one-shot HSE06 on r2SCAN+rVV10 orbitals and geometries run on slab model of the tetragonal HfO2 (110) surface (P42/nmc, free-standing, 6 cation layers), hkl in the 3.6 × 3.6 × 5.2 Å cell setting, 2 HCl/26 Å² adsorbed on each face (remark: not checked against measurements; it may have no barrier to the lower form; only metastable) finished: surface energy (mean of both faces, relative to the crystal and free HCl at 0 K) = 0.12 J/m², energy relative to the bulk monoclinic (P21/c) phase and free HCl at 0 K = 188.6 meV per cation